{"compound": "a-SiO2 slab with 4.1 surface OH per nm²", "system": "reaction O-[C6H15Si]* + HfCl4 → O-HfCl3* + [C6H15Si]Cl at a full inhibitor layer of (tert-butyl)(dimethylamino)dimethylsilane (bound by SiMe2(tBu)(NMe2) + H* → SiC6H15* + C2H7N; 2.1 per nm²), less one molecule per cell,, 1.45 nm² cell, gas at 10 Pa", "method": "transition-state theory on ωB97M-V//r2SCAN+rVV10", "remark": "not checked against measurements; one patch of a glass that a learned potential made; the slab has a lower form; with estimated vibrations", "log10 of the net rate per site in s⁻¹, ignoring competing reactions (150 °C)": -13.8, "log10 of the net rate per site in s⁻¹, ignoring competing reactions (250 °C)": -10.0, "log10 of the net rate per site in s⁻¹, ignoring competing reactions (350 °C)": -8.6}
{"compound": "clean Ru(0001)", "system": "bis(ethylcyclopentadienyl)ruthenium adsorbed on a full inhibitor layer of CF3C2H4SH (bound by CF3C2H4SH → C3H4SF3* + ½ H2; 5.7 per nm²), less one molecule per cell,, 1.57 nm² cell, gas at 10 Pa", "method": "transition-state theory on r2SCAN+rVV10", "remark": "not checked against measurements; the reference layer relaxed to a lower form; with estimated vibrations", "log10 of the equilibrium fractional coverage by the intact molecule, ignoring reactions (250 °C)": -7.6}
{"compound": "a-HfO2 slab with 6.7 surface OH per nm²", "system": "tris(cyclopentadienyl)lanthanum adsorbed on a full inhibitor layer of (dimethylamino)trimethylsilane (bound by SiMe3(NMe2) + H* → SiC3H9* + C2H7N; 2.5 per nm²), less one molecule per cell,, 1.19 nm² cell", "method": "r2SCAN+rVV10", "remark": "not checked against measurements; one patch of a glass that a learned potential made", "molecular adsorption energy (negative if bound) [eV]": -1.28}
{"compound": "Ru(EtCp)(NC4H4)-exposed amorphous Ta2O5 (4.7 OH·nm⁻²) carrying O-Ru(EtCp)* from reaction with O-H*, with pyrrole released", "system": "reaction Ru(EtCp)* + H2 → RuH(EtCp)* + H* (with that H on an atom that held the fragment), 1.27 nm² cell", "method": "optB88-vdW//r2SCAN+rVV10", "remark": "not checked against measurements; one patch of a glass that a learned potential made; the slab has a lower form", "activation barrier (from the adsorbed state) [eV]": 1.27, "transition-state energy (relative to the separated reactants) [eV]": 0.97, "reaction energy (from the separated reactants to the adsorbed products) [eV]": 0.39}
{"compound": "clean Cu(111)", "system": "reaction C5H9O2* → C4H9* + CO2 at a full inhibitor layer of pivalic acid (bound by tBuCOOH → C5H9O2* + ½ H2; 3.4 per nm²), 1.48 nm² cell", "method": "r2SCAN+rVV10", "remark": "this method missed its lab check on layers' densities and losses", "activation barrier [eV]": 2.76, "reaction energy (to the separated products) [eV]": 1.45}
{"compound": "GaN(0001), with OH on three in four of the top Ga atoms and H2O on the rest", "system": "Mo(CO)6 adsorbed, 1.05 nm² cell", "method": "transition-state theory on optB88-vdW//r2SCAN+rVV10", "remark": "not checked against measurements; the polar slab has an unscreened field; the slab has a lower form", "log10 of the rate constant of molecular desorption in s⁻¹ (150 °C)": 11.8, "log10 of the rate constant of molecular desorption in s⁻¹ (250 °C)": 12.7}
{"compound": "Si0.5Ge0.5(100) surface in which each Si–Ge dimer has OH on Si and H on Ge, with the OH alternating between the two sides of the row", "system": "reaction Ge-H* + Ru(tmm)(CO)3 → Ge-Ru(CO)3(tmm·H)* (Ru(tmm)(CO)3 = tricarbonyl(trimethylenemethane)ruthenium) at a full inhibitor layer of (dimethylamino)trimethylsilane (bound by SiMe3(NMe2) + H* → SiC3H9* + C2H7N; 3.3 per nm²), less one molecule per cell,, 1.22 nm² cell, gas at 10 Pa", "method": "transition-state theory on optB88-vdW//r2SCAN+rVV10", "remark": "not checked against measurements; from a constrained structure, not a true saddle; one random arrangement of the alloy; the product can fall back, so it assumes a further step that takes 1 s; with estimated vibrations", "log10 of the net rate per site in s⁻¹, ignoring competing reactions (150 °C)": -24.9, "log10 of the net rate per site in s⁻¹, ignoring competing reactions (250 °C)": -22.9, "log10 of the net rate per site in s⁻¹, ignoring competing reactions (350 °C)": -21.5}
{"compound": "Si(100)-(2×1), with one H on each dimer atom, carrying the product of Ru(PhEt)(Et-chd) → Ru(PhEt)* + Et-chd", "system": "H2 adsorbed, 1.18 nm² cell, gas at 10 Pa", "method": "transition-state theory on HSE06-D3(BJ)//r2SCAN+rVV10", "remark": "not checked against measurements; the precursor's own reaction is doubtful", "log10 of the equilibrium fractional coverage by the intact molecule, ignoring reactions (250 °C)": -7.0}
{"compound": "hydroxylated monoclinic ZrO2 (-111) surface with a bridging OH density of 4.5 nm⁻²", "system": "reaction O-H* + MoCl5 → O-MoCl4* + HCl at a full inhibitor layer of trimethoxy(propyl)silane (bound by Si(nPr)(OMe)3 + H* → SiC5H13O2* + CH4O; 2.3 per nm²), less one molecule per cell,, 1.33 nm² cell", "method": "rev-vdW-DF2//r2SCAN+rVV10", "remark": "not checked against measurements; other bonds change too", "transition-state energy (relative to the separated reactants) [eV]": -2.21, "shift of the transition-state energy by the inhibitor (inhibited less uninhibited surface, each at its best site) [eV]": -0.51, "reaction energy (from the separated reactants to the adsorbed products) [eV]": -2.48, "reaction energy (from the separated reactants to the separated products) [eV]": -2.30}
{"compound": "pristine TiN(100)", "system": "reaction RuO4 → RuO3* + O* at a full inhibitor layer of iodoethane (bound by EtI → C2H5* + I*; 1.7 per nm²), less one molecule per cell,, 1.78 nm² cell, gas at 10 Pa", "method": "transition-state theory on optB88-vdW//r2SCAN+rVV10", "remark": "not checked against measurements; from a constrained structure, not a true saddle; its electronic state is in doubt; no saddle was found; with estimated vibrations", "log10 of the reaction probability per collision (250 °C)": 0.0}
{"compound": "bare W(110)", "system": "reaction [C4H9S]* + Hf(OiPr)4 → OiPr* + [C4H9S]Hf(OiPr)3 (Hf(OiPr)4 = tetraisopropoxohafnium) at a full inhibitor layer of butanethiol (bound by BuSH → C4H9S* + ½ H2; 6.1 per nm²), 1.48 nm² cell, gas at 10 Pa", "method": "transition-state theory on rev-vdW-DF2//r2SCAN+rVV10", "remark": "not checked against measurements; a surface atom is drawn up, over an unknown barrier; an inhibitor lifts off the surface, over an unknown barrier; from a constrained structure, not a true saddle; with estimated vibrations", "log10 of the rate constant of the reaction from the adsorbed state in s⁻¹ (250 °C)": -84.5}
{"compound": "NiSi(010) without adsorbates, in the Pnma convention that takes b as the shortest axis", "system": "reaction HfCp(NMe2)3 → Hf(C5H5)(NMe2)2* + NMe2* (with further changes of bonds; HfCp(NMe2)3 = (cyclopentadienyl)tris(dimethylamido)hafnium), 1.13 nm² cell", "method": "rev-vdW-DF2//r2SCAN+rVV10", "remark": "not checked against measurements; other bonds change too; the slab has a lower form", "reaction energy (from the separated reactants to the adsorbed products) [eV]": -1.78}